First-principles data

## V$_{12}$Zn$_3$Al (space group Pmmm)
r2SCAN results
formation energy: -0.06 eV/atom